{"compound": "the gas-phase reaction V(NEtMe)4 + NH3 → V(NH2)(NEtMe)3 + HNEtMe", "method": "PBE0-D3(BJ)", "absolute wavenumber of the transition state's imaginary normal mode [1/cm]": 1179, "RTS(N-H) for bond breaking [Å]": 1.307, "RTS(V-N) for bond breaking [Å]": 2.124, "dTS(N-H), forming bond [Å]": 1.247, "dTS(V-N), forming bond [Å]": 2.187}
{"compound": "the gas-phase reaction BiH2(OtBu) → BiH + tBuOH", "method": "PBE0-D3(BJ)", "absolute wavenumber of the transition state's imaginary normal mode [1/cm]": 1476, "RTS(Bi-H) for bond breaking [Å]": 1.872, "RTS(Bi-O) for bond breaking [Å]": 2.259, "dTS(O-H), forming bond [Å]": 1.409}
{"compound": "the gas-phase reaction Hf(NHiPr)(NMe2)3 → HfH(NMe2)3 + HN=CMe2", "method": "PBE0-D3(BJ)", "absolute wavenumber of the transition state's imaginary normal mode [1/cm]": 154, "RTS(C-H) for bond breaking [Å]": 2.078, "RTS(Hf-N) for bond breaking [Å]": 2.321, "dTS(Hf-H), forming bond [Å]": 1.937}
{"compound": "the gas-phase reaction Mo(OtBu)6 + NH3 → Mo(NH2)(OtBu)5 + tBuOH", "method": "PBE0-D3(BJ)", "absolute wavenumber of the transition state's imaginary normal mode [1/cm]": 94, "RTS(N-H) for bond breaking [Å]": 1.080, "RTS(Mo-O) for bond breaking [Å]": 2.468, "dTS(O-H), forming bond [Å]": 1.427, "dTS(Mo-N), forming bond [Å]": 2.218}
{"compound": "the gas-phase reaction Ti(OMe)3(OiPr) → TiH(OMe)3 + Me2CO", "method": "PBE0-D3(BJ)", "absolute wavenumber of the transition state's imaginary normal mode [1/cm]": 110, "RTS(C-H) for bond breaking [Å]": 2.150, "RTS(Ti-O) for bond breaking [Å]": 2.339, "dTS(Ti-H), forming bond [Å]": 1.744}
{"compound": "gas-phase reaction Te(NMe2)2 + H2O → Te(NMe2)(OH) + HNMe2", "method": "PBE0-D3(BJ)", "absolute wavenumber of the transition state's imaginary normal mode [1/cm]": 496, "RTS(O-H) for bond breaking [Å]": 1.368, "RTS(Te-N) for bond breaking [Å]": 2.183, "dTS(N-H), forming bond [Å]": 1.150, "dTS(Te-O), forming bond [Å]": 2.396}
{"compound": "gas-phase reaction Al(CH3CH(CH2)CH3)I2 → AlHI2 + CH3C(CH2)CH3", "method": "PBE0-D3(BJ)", "modulus of the imaginary harmonic frequency of the transition structure [1/cm]": 647, "r(C···H) of the scissile bond in the transition structure [Å]": 1.741, "r(Al···C) of the scissile bond in the transition structure [Å]": 2.05, "dTS(Al-H), forming bond [Å]": 1.649}
{"compound": "gas-phase reaction Ni(EtCp)2 + HF → Ni(EtCp)F + EtCpH", "method": "PBE0-D3(BJ)", "absolute wavenumber of the transition state's imaginary normal mode [1/cm]": 788, "RTS(F-H) for bond breaking [Å]": 1.255, "RTS(Ni-C) for bond breaking [Å]": 3.077, "dTS(C-H), forming bond [Å]": 1.303, "dTS(Ni-F), forming bond [Å]": 1.969}
{"compound": "gas-phase reaction AlH2Br → AlH + HBr", "method": "PBE0-D3(BJ)", "modulus of the imaginary harmonic frequency of the transition structure [1/cm]": 463, "r(Al···H) of the scissile bond in the transition structure [Å]": 1.765, "r(Al···Br) of the scissile bond in the transition structure [Å]": 2.819, "dTS(Br-H), forming bond [Å]": 1.681}
{"compound": "gas-phase reaction Rh(iPr-amd)(CO)2 + NH3 → Rh(NH2)(CO)2 + HiPr-amd", "system": "iPr-amd: N,N'-diisopropylacetamidinato", "method": "PBE0-D3(BJ)", "absolute wavenumber of the transition state's imaginary normal mode [1/cm]": 1107, "RTS(N-H) for bond breaking [Å]": 1.279, "RTS(Rh-N) for bond breaking [Å]": 3.120, "dTS(N-H), forming bond [Å]": 1.281, "dTS(Rh-N), forming bond [Å]": 2.081}
{"compound": "gas-phase reaction ZnMe(vinyl) → ZnHMe + C2H2", "method": "PBE0-D3(BJ)", "absolute wavenumber of the transition state's imaginary normal mode [1/cm]": 722, "RTS(C-H) for bond breaking [Å]": 1.818, "RTS(Zn-C) for bond breaking [Å]": 2.083, "dTS(Zn-H), forming bond [Å]": 1.616}
{"compound": "gas-phase reaction TeH(hmds) → Te + SiMe3(NHSiMe3)", "system": "hmds: bis(trimethylsilyl)amido", "method": "PBE0-D3(BJ)", "absolute wavenumber of the transition state's imaginary normal mode [1/cm]": 1429, "RTS(Te-H) for bond breaking [Å]": 1.736, "RTS(Te-N) for bond breaking [Å]": 2.204, "dTS(N-H), forming bond [Å]": 1.529}